Simulation summary

rutile (titanium dioxide), substitutional osmium on the titanium site (Os_Ti), charge +1, spin 3/2, about D2h symmetry, nucleus: Ti with 6 O at 1.93 to 2.00 Å, 3.59 Å from the atom with the most spin, mean of 4 alike; DFT-HSE06 (remark: hardly checked against measurements for such a metal); principal ⁴⁷Ti hyperfine value (smallest in size): -0.67 MHz; principal ⁴⁷Ti hyperfine value (middle in size): -0.76 MHz; principal ⁴⁷Ti hyperfine value (largest in size): -1.31 MHz; core-polarization part of the isotropic ⁴⁷Ti hyperfine coupling: 0.21 MHz